DFT results

crystal; system; theory; remark; result
gas-phase reaction GaH2Et → GaH + C2H6; -; transition-state theory on ωB97M(2)//PBE0-D3(BJ); not checked against measurements; "log10 of the HPL rate constant k∞ in s⁻¹ at 200 °C -13.7; log10 of the HPL rate constant k∞ in s⁻¹ at 300 °C -9.0; log10 of the HPL rate constant k∞ in s⁻¹ at 400 °C -5.8"
GaAs (gallium arsenide); nearest-neighbor B_Ga–V_Ga pair, ground-state configuration along the migration path; PBEsol; the same calculation in r2SCAN missed its lab check; "relaxation volume in charge state -3 with the Fermi level at the valence band maximum -38.4 Å³; ΔV_rel (q = -3, EF = EC) -89.8 Å³"